calcite-type VBO$_3$ in R$\bar{3}$c, start: r²SCAN+U
functional: G₀W₀@r²SCAN+U
band gap by G0W0 from r2SCAN+U: 2.38 eV
least direct gap within one spin by G0W0 from r2SCAN+U: 2.44 eV
splitting of the conduction edge between the spins by G0W0 from r2SCAN+U: 1.20 eV
splitting of the valence edge between the spins by G0W0 from r2SCAN+U: 2.59 eV

Ba$_2$La$_2$O$_5$ in Pbam
functional: DFT-r2SCAN
volume: 20.2 Å³ per atom

Sr$_3$GeO$_5$ in I4cm
functional: DFT-HSE06
calculated band gap: 4.45 eV

Hf$_2$Pd$_2$In in P4/mbm
functional: DFT-r2SCAN
volume: 18.9 Å³ per atom

GaGeO3 in P-31m
functional: DFT-HSE06
calculated band gap: 3.87 eV

Rb$_2$HgSnSe$_4$ in I$\bar{4}$2m
functional: DFT-r2SCAN
density: 5.36 g/cm³
energy above competing phases: -9 meV/atom
cohesive energy: 2.79 eV/atom

HfNbSn in I4/mmm
functional: r²SCAN+rVV10
width of the hyperbolic range of photon energy: 0.00 eV
chroma C*: 4
lightness L*: 78
redness a*: -1
yellowness b*: 4
least plasma energy over polarisations: 3.61 eV

Cu2GaAlSeS3 in P1
functional: DFT-r2SCAN
magnetic moment: 0.00 μB per atom

Bi$_2$OSe$_2$ in P4/nmm
functional: strained cells' levels (r²SCAN, without spin-orbit coupling)
electrons' deformation potential: 5.4 eV

RbIn2As2 in P63/mmc, spin-orbit: if heavy
functional: phonons alone in r²SCAN, at 300 K
phonon-limited resistivity at 300 K: 74.97 μΩ cm
mean free path of electrons at 300 K in r2SCAN, with any correction for spin-orbit coupling: 7.9 nm

NaAu4In2 in I4/mmm, (001) surface
functional: DFT-r2SCAN
surface energy: 0.55 J/m²

Ce$_5$Ga$_2$Ge in I4/mcm
functional: DFT-r2SCAN
volume: 26.9 Å³ per atom

orthorhombic BeSiN2 in Pna21, (210) surface
functional: r²SCAN+rVV10
surface energy: 2.94 J/m²

MgGe(PO4)2 in C2/m
functional: DFT-r2SCAN
calculated band gap: 4.32 eV

LaCu3 in Pnma
functional: DFT-r2SCAN
volume: 17.5 Å³ per atom

Ti$_3$GeO$_8$ in Cmmm
functional: TASK
calculated excess of the least direct gap over the band gap in TASK: 0.00 eV